| compound | space group | theory | mean distance from Ti to its 10 nearest neighbours [Å] |
|---|---|---|---|
| orthorhombic ordered Zr1.5Ti1.5Te2 | Amm2 | r²SCAN+D3(BJ) | 3.073 |
| Ti3MnAu8 | Immm | r2SCAN | 2.817 |